DFT-HSE06 predicts that a $\mathrm{Ni_{Ti}}$ center (site 2 of 2) in hexagonal BaO$_{3}$Ti (substitution level 1/6) has a calculated energy gap between occupied and unoccupied states of 1.967 eV.
DFT-PBEsol predicts that AlAs$_{4}$Ga$_{4}$P (100) (I$\bar{4}$m2) (film 8.0 angstroms in thickness) has a specific surface energy of 0.74 J/m2.
PBE0@PBE gives GeN$_{8}$Si$_{5}$ (Pm) a calculated largest spacing between adjacent energy levels near the Fermi level of 6.376 eV and a calculated energy gap between occupied and unoccupied states of 6.376 eV.
DFT (LDA) gives AgMg (110) (Pm$\bar{3}$m) (film 9.1 angstroms in thickness) (remark: doubtful) a density of electronic states g(E) within roughly 0.2 eV on either side of the Fermi level of 0.398 states/eV per atom.
r2SCAN+SOC gives a two-dimensional crystal of BrY (P$\bar{3}$m1) (3 layers thick) a density of electronic states g(E) within roughly 0.2 eV on either side of the Fermi level of 1.382 states/eV per atom.
DFT-PBEsol predicts that a neutral O vacancy (site 1 of 3) in InAlO3 (C2/m) (30-atom cell) has a maximum displacement of a host atom from its unrelaxed position of 0.292 Å.
DFT-PBE gives CdZn2SSe2 (Cm) a formation energy per atom of -0.69 eV atom⁻¹.
r2SCAN+D3(BJ) gives a $\mathrm{Cl_{Se}}$ center (site 1 of 4) in MoSeTe (Pm) (substitution level 1/8) a lattice parameter a of 6.110 Å, a lattice parameter b of 3.379 Å, a lattice parameter c of 13.64 Å, a mean distance between the dopant and its 3 nearest neighbours of 2.635 Å and a per-atom volume change ΔV/V$_{0}$ of 0.535 %.
DFT-r2SCAN predicts that Ge$_{4}$MoV (010) (P2$_{1}$/m) (film 3.4 angstroms in thickness) has a density of electronic states g(E) within roughly 0.2 eV on either side of the Fermi level of 1.061 states/eV per atom.
DFT-PBEsol predicts that S$_{3}$TaTl (010) (Pnma) (film 6.9 angstroms in thickness) has a CBM depth below vacuum of 4.20 eV.
PBE+D3 predicts that a film with its surfaces parallel to the (10$\bar{1}$0) planes of AuCuSn$_{2}$ (thickness ~8 Å, Sb replacing the outermost Sn atoms) has a density of electronic states g(E) within roughly 0.2 eV on either side of the Fermi level of 0.445 states/eV per atom.
HSE03 predicts that Al$_{2}$As$_{4}$In$_{3}$P (010) (Cm) (film 4.2 angstroms in thickness) has a calculated energy band gap of 2.28 eV.
DFT-PBE gives a $\mathrm{Sn_{Hf}}^{0}$ center in HfO$_{4}$Sn (Cmmm) (24-atom simulation cell) an average outward movement of the atoms coordinating the defect site of -0.001 Å and a maximum displacement of a host atom from its unrelaxed position of 0.012 Å.
DFT-r2SCAN gives a $\mathrm{Zn_{Si}}$ center (site 1 of 5) in GeSi$_{7}$W$_{4}$ (Amm2) (substitution level 1/21) a lattice parameter a of 9.116 Å, a lattice parameter b of 4.559 Å, a lattice parameter c of 7.894 Å, a mean distance between the dopant and its 10 nearest neighbours of 2.649 Å and a per-atom volume change ΔV/V$_{0}$ of 0.376 %.
DFT-PBEsol predicts that Sc3Ta3Ga2N2 (Amm2) has a formation energy per atom of -0.96 eV atom⁻¹.
DFT-PBEsol gives C$_{2}$SiTa (P6$_{3}$mc) a lattice parameter a of 3.190 Å, a lattice parameter c of 11.05 Å, a calculated density of 7.949 g/cm^3, a mean nearest-neighbor separation of 1.956 Å and a closest atom–atom distance of 1.924 Å.
DFT-PBE predicts that a neutral Ge vacancy in a sheet of SnGeS4 (24-atom cell) has a net magnetic moment of the simulation cell (spin only) of 2 Bohr magnetons and a highest spin magnetic moment among all atomic sites of 0.377 Bohr magnetons.
vdW-DF-cx gives a $\mathrm{V_{Pd}}^{0}$ center in Cl$_{4}$K$_{2}$Pd (P4/mmm) (biaxially strained by +0.75% in the (001) plane, supercell of 28 atoms, pure-element chemical potentials) a formation energy of 3.39 eV.
DFT-PBEsol gives AlNZr$_{2}$ MAX phase (remark: doubtful: it includes the strain energy of another functional's geometry) a formation energy per atom of -1.32 eV atom⁻¹.
DFT-PBE predicts that the (010) surface of ZrTiS4 (P21/m) (5.5 Å film) has a calculated energy band gap of 0.51 eV.
DFT-r2SCAN predicts that a $\mathrm{N_{O}}$ center in CsO$_{6}$Os$_{2}$ (I4$_{1}$/amd) (substitution level 1/24) has a substitution energy of 2.22 eV.
DFT-PBE predicts that a $\mathrm{C_{N}}$ center (site 2 of 4) in Ga$_{5}$InN$_{6}$ (R3) (substitution level 1/12) has a calculated largest spacing between adjacent energy levels near the Fermi level of 1.167 eV and a calculated energy gap between occupied and unoccupied states of 0.000 eV.
DFT-PBE gives N$_{2}$TiZr (11$\bar{2}$0) (R$\bar{3}$m) (film 6.3 angstroms in thickness) an E$_{vac}$ − E$_{F}$ of 3.04 eV.
DFT-PBEsol gives Ni3In2Bi2 (C2/m) an atomic volume of 19.0 A^3/atom.